At the r2SCAN level, a (10-15) grain boundary in Ru with O in hole 2 and S for its roomy atom and C for its tight atom shows a segregation energy per defect of -1.29 eV, a boundary energy of 0.0461 J/m², an excess volume of 1.13 Å and a specific resistance of 0.9812 fΩ m².
According to r2SCAN (our DFT code, relaxing), a (10-12) grain boundary in Ru with its roomy atom taken out has a segregation energy per defect of -0.423 eV, an excess volume of 0.896 Å and a specific resistance of 0.8449 fΩ m².
At the PET-MAD (a learned potential) level, a Ru (202̄1) grain boundary with O at interstitial site 1, C at interstitial site 3 and substitutional O at the loose site shows a segregation energy per defect of -1.17 eV and an excess volume of 1.12 Å.
According to LDA (VASP, on a learned potential's structure), a 2-fold supercell of the copper Σ3(112) grain boundary containing an open-site vacancy has a segregation energy per defect of -0.168 eV and a boundary energy of 1.33 J/m².
At the PET-MAD (a learned potential) level, a Σ5(210) grain boundary in Ir with B at interstitial site 1 and Si at interstitial site 2 (2-fold supercell) shows a segregation energy per defect of -1.09 eV, a boundary energy of 0.326 J/m² and an excess volume of 0.826 Å.
At the r2SCAN (our DFT code, relaxing) level, a Σ17(223) grain boundary in Cu (structure 2) with Si at interstitial sites 1 and 2 shows a segregation energy per defect of -0.0165 eV, a boundary energy of 0.895 J/m², an excess volume of 1.05 Å and a specific resistance of 0.5059 fΩ m².
According to r2SCAN, a Σ7(123) grain boundary in Mo with P in hole 1 and Cl for its roomy atom has a segregation energy per defect of -1.84 eV, a boundary energy of -1.14 J/m², an excess volume of 1.76 Å and a specific resistance of 1.482 fΩ m².
At the PET-MAD (a learned potential) level, the vacancy-containing Σ3(112) Mo grain boundary (small-volume atomic site vacant) shows a segregation energy per defect of -2.64 eV, a boundary energy of 0.602 J/m² and an excess volume of 0.0373 Å.
According to PET-MAD (a learned potential), a Σ27(115) grain boundary in Cu with C in hole 1 and C for its roomy atom has a segregation energy per defect of -1.22 eV, a boundary energy of -1.57 J/m² and an excess volume of 1.20 Å.
At the r2SCAN level, a Σ17(410) grain boundary in Cu with S at interstitial site 1 shows a segregation energy per defect of -0.748 eV, a boundary energy of 0.525 J/m², an excess volume of 0.868 Å and a specific resistance of 0.7038 fΩ m².
According to PET-MAD (a learned potential), the (0001) twist boundary (Σ7 CSL) of Ru decorated with S in interstitial void 1 has a segregation energy per defect of 0.0966 eV, a boundary energy of 1.13 J/m² and an excess volume of 0.348 Å.
According to PET-MAD (a learned potential), the W Σ7(123) GB with an interstitial B atom at site 1 (2× supercell) has a segregation energy per defect of -3.26 eV, a boundary energy of 0.891 J/m² and an excess volume of 0.389 Å.
At the r2SCAN level, a Σ7(123) grain boundary in Cu with O in hole 1 shows a segregation energy per defect of -0.881 eV, a boundary energy of 0.373 J/m², an excess volume of 0.561 Å and a specific resistance of 0.7791 fΩ m².
According to PET-MAD (a learned potential), a Σ5(210) grain boundary in Ir with H in hole 1 and B in hole 2, in a 2-fold cell has a segregation energy per defect of -1.08 eV and an excess volume of 0.603 Å.
According to r2SCAN (our DFT code, relaxing), the Σ3(112) GB of Cu with H_i at site 1 and Si_Cu at the tight site has a segregation energy per defect of 0.0336 eV, a boundary energy of 0.742 J/m², an excess volume of 1.13 Å and a specific resistance of 0.5131 fΩ m².
At the PET-OMATPES (a learned potential) level, the Co Σ5(210) GB with P and H interstitials at sites 1 and 2, respectively shows a segregation energy per defect of -0.865 eV, a boundary energy of -0.511 J/m² and an excess volume of 0.817 Å.
At the PET-MAD (a learned potential) level, a (112̄3) grain boundary in ruthenium doped interstitially with fluorine at position 1 shows a segregation energy per defect of -1.88 eV, a boundary energy of 0.533 J/m² and an excess volume of 0.507 Å.
According to PET-MAD (a learned potential), a Σ19(331) grain boundary in Rh with H in hole 2 and Cl for its roomy atom has a segregation energy per defect of -1.14 eV and an excess volume of 1.33 Å.
According to PET-MAD (a learned potential), the S-doped Ir Σ11(113) GB (tight substitutional site) has a segregation energy per defect of -0.47 eV and an excess volume of 1.39 Å.
According to PET-MAD (a learned potential), the (101̄3) ruthenium grain boundary containing a substitutional oxygen impurity at its compact site has a segregation energy per defect of -0.354 eV and an excess volume of 0.623 Å.
At the PET-MAD (a learned potential) level, the S-doped Rh Σ9(221) grain boundary (interstitial site 1) shows a segregation energy per defect of -1.33 eV and an excess volume of 0.649 Å.
At the PET-MAD (a learned potential) level, the O-doped Ir Σ9(114) grain boundary (interstitial site 1) shows a segregation energy per defect of -1.87 eV, a boundary energy of 0.536 J/m² and an excess volume of 0.471 Å.
According to PET-MAD (a learned potential), a Σ = 3 (112) boundary in molybdenum with C_Mo at the site of large free volume has a segregation energy per defect of -1.34 eV and an excess volume of 0.452 Å.
At the PET-MAD (a learned potential) level, a Σ5(210) copper grain boundary with oxygen segregated to interstitial site 1 and sulfur to the compressed substitutional site shows a segregation energy per defect of -0.578 eV, a boundary energy of -0.325 J/m² and an excess volume of 1.74 Å.